First-principles data

* bare, unpassivated (111) Cu2O, surface Cu atom (bonded to O; 3.2 Å below the adsorbate-free surface's top heavy atom; one of 6 alike) beside reacted AlMe3 (split into CH3Al (on O), CH3 (on O) and CH3CuO (with CuO from the slab, with no bond to the surface)), surface coverage 0.81 nm⁻²: PBEsol ΔSCF on r2SCAN+rVV10 geometries (remark: its lab check passed, but had no case like this; another termination may be more stable; the surface is metastable, as it has a lower form; includes a rearrangement of the slab; other products may be lower; less sure for a transition metal in a compound) Cu 2p3/2 binding energy shift relative to the substrate peak -0.08 eV